Simulation summary

## tetragonal KNaLaNbO5 in P4/nmm, tetragonal, K on the Na site, under the most favorable growth conditions for the defect
r²SCAN with HSE06 band edges results
remark: further charges may be stable
formation energy with Fermi level at valence band top (charge 0): 0.46 eV

## tetragonal CrIr8 in I4/mmm, tetragonal
DFT (r2SCAN) results
mean spins by Hirshfeld partitioning (Cr): 1.99 μB

## rhombohedral Mg8Au6Al in R-3, rhombohedral, 197Au Mössbauer spectrum
DFT (r2SCAN) results
quadrupole splitting (Au): -1.10 mm/s
field gradient Vzz (Au): -10.4 ×10²¹ V/m²
field gradient's asymmetry (Au): 0.04

## triclinic NiV3O8 in P1, triclinic
r²SCAN+U results
rms displacement at 298 K (Ni, a): 0.064 Å
rms displacement at 298 K (Ni, b): 0.068 Å
rms displacement at 298 K (Ni, c): 0.067 Å
rms displacement at 298 K (V, a): 0.070 Å
rms displacement at 298 K (V, b): 0.063 Å
rms displacement at 298 K (V, c): 0.066 Å

## Zr3Ir2CuAl3 in P-62m
DFT (r2SCAN) results
field gradient Vzz (Ir): 44.3 ×10²¹ V/m²
field gradient's asymmetry (Ir): 0.00

## trigonal LaCoRuO6 in P312, trigonal
DFT (r2SCAN) results
spin wave stiffness: 256 meV Å²
exchange stiffness: 1.8 pJ/m

## tetragonal Pd4PtSb2 in P4/mmm, tetragonal
DFT (r2SCAN) results
field gradient Vzz (Pt): -11.0 ×10²¹ V/m²
field gradient's asymmetry (Pt): 0.00

## MgSb4Te7 in P-3m1, holes
r²SCAN + SOC results
remark: The undoped crystal's own electrons and holes change the coefficient by 10 μV/K or more up to 10¹⁸ per cm³ at 300 K, up to 10¹⁹ at 600 K and up to 10²⁰ at 900 K, and the second set's often at heavier doping and lower temperature too. Those values, of which some even have their sign reversed, hang on the gap, and on giving electrons and holes the same relaxation time. r2SCAN can close a real gap. HSE06 gives these bands a gap of 0.12 eV
highest power factor over relaxation time (300 K): 2.7 ×10¹⁰ W/(m K² s)
highest power factor over relaxation time (600 K): 7.5 ×10¹⁰ W/(m K² s)
highest power factor over relaxation time (900 K): 19 ×10¹⁰ W/(m K² s)

## Sr6NiAu2 in R-3, 197Au Mössbauer spectrum
DFT (r2SCAN) results
quadrupole splitting (Au): -0.25 mm/s
field gradient Vzz (Au): -2.39 ×10²¹ V/m²
field gradient's asymmetry (Au): 0.00

## trigonal SiC in P3m1, trigonal, electrons
HSE06 + SOC results
Seebeck coefficient at 600 K (doping 1e+18 per cm³): -567 μV/K
Seebeck coefficient at 600 K (doping 1e+20 per cm³): -184 μV/K

## rock-salt YSb
rev-vdW-DF2 results
bulk modulus: 64 GPa
observed: bulk modulus 66 GPa (NaCl type)

## tetragonal YMgAu2 in P4/mmm, tetragonal, 197Au Mössbauer spectrum
DFT (r2SCAN) results
quadrupole splitting (Au): -0.65 mm/s
field gradient Vzz (Au): -6.17 ×10²¹ V/m²
field gradient's asymmetry (Au): 0.00

## cubic TiSiO4 in F-43m, cubic, substitutional Nb on the Ti site
r²SCAN with HSE06 band edges results
remark: further charges may be stable
transition level above valence band (+1/0): 4.60 eV
transition level below conduction band (+1/0): 1.26 eV

## orthorhombic ZrPt2Zn in Pmmn, orthorhombic
DFT (r2SCAN) results
field gradient Vzz (Pt): 7.26 ×10²¹ V/m²
field gradient's asymmetry (Pt): 0.10

## ScSi/InAlAs2(001) Schottky contact
DFT (r2SCAN) results
interface energy: -0.71 J/m²

## HfPd6Pt5 in Immm
DFT (r2SCAN) results
field gradient Vzz (Hf): 7.28 ×10²¹ V/m²
field gradient's asymmetry (Hf): 0.40
quadrupole coupling size (Hf): 593 MHz
highest NQR line (Hf): 125 MHz